First-principles data

r2SCAN+rVV10 run on Bi2SbTe (R-3m) finished: volume per atom = 32.3 Å³/atom
DFT-PBEsol run on Fe3CoAl4 (P4/mmm) finished: volume per atom = 11.4 Å³/atom